Calculated properties

[r2SCAN with spin-orbit coupling, by independent particles and with the shift to HSE06's gap, at long wavelengths] Sn3WO6 (C2/c), gap: HSE06, wavelength: 405, thickness: 500: n(0) (IPA, with SOC) = 2.37, independent-particle birefringence in the long-wavelength limit including SOC = 0.099
[LDA] RhAs (Pnma): total magnetic moment per atom = 0.00 μ_B/atom
[r2SCAN] tricobalt phosphide (Co3P) (I-4): largest atomic magnetic moment = 1.81 Bohr magnetons, magnetic polarization J = 1.03 T, absolute value of the spin polarization at EF = 51 %, energetic preference for ferromagnetism over the lowest-lying alternative ordering = 49 meV per magnetic atom
[r2SCAN] Ca3MgH2 (Cmcm) (remark: the magnetic order is undecided): largest atomic magnetic moment = 0.05 Bohr magnetons, magnetic polarization J = 0.01 T, absolute value of the spin polarization at EF = 4 %